Computed values

## SrCaAuAs (space group F-43m)
GGA-PBEsol results
hole eff. mass (directional harmonic avg.): 0.120 m0
Voigt–Reuss–Hill shear modulus: 28.63 GPa
polycrystalline Young's modulus (Hill): 72.65 GPa
second-order elastic constant C11: 111.2 GPa
second-order elastic constant C12: 22.99 GPa